Calculated properties

formula	system	method	remark	result
gas-phase dissociative electron attachment e⁻ + ZrCp(OH)3 → ZrCp(OH)2 + OH⁻	-	r2SCAN-D4//ωB97X-D3(BJ)	not checked against measurements	thermochemical reaction threshold ΔE(0 K) 3.33 eV
beta-Si3N4 (0001) surface, 6.0 NH2/nm² + 6.0 NH/nm²	reaction N-H* + Zr(NMe2)4 → N-Zr(NMe2)3* + HNMe2 (first ligand exchange), surface cell area 1.50 nm²	transition-state theory on ωB97M-V//r2SCAN+rVV10	r2SCAN+rVV10 missed its lab check on barriers	log10 k_ads→TS (k in s⁻¹) at 100 °C 3.1; log10 k_ads→TS (k in s⁻¹) at 200 °C 5.1; log10 k_ads→TS (k in s⁻¹) at 300 °C 6.4; log10 k_ads→TS (k in s⁻¹) at 400 °C 7.4
Zr at the Σ11 (113)[1-10] symmetric tilt grain boundary in fcc Cu	one solute atom per 0.85 nm²	RPBE	only its sign in r2SCAN was checked against measurements	Rice-Wang change in work of separation per solute atom, solute left in its as-cleaved position (negative if embrittling) 0.59 eV
Pca2_1 Hf0.5Zr0.5O2:(Gd,Ga) with 3.12% Gd and 3.12% Ga on the cation sublattice and 1.56% charge-compensating V_O on the O sublattice	fully relaxed, one Hf15Zr15GdGaO63 SQS, uniform switching through the tetragonal P4_2/nmc structure	r²SCAN	not checked against measurements	polarization switching barrier 38.6 meV per formula unit; energy difference between the reversed and initial states at fixed dopant positions 20.3 meV per formula unit; P_s along c (ΔP/2) 45.7 μC cm⁻²